| Crystal | Space group | Case | Method | Remark | Formation energy per atom [eV atom⁻¹] |
|---|---|---|---|---|---|
| Pt4S3Se5 | Cm | sheet, 1 layer | optB88-vdW | doubtful: it includes the strain energy of another functional's geometry | -0.29 |
| Ag5Au2Pd | Pbam | - | LDA | doubtful: it includes the strain energy of another functional's geometry | -0.04 |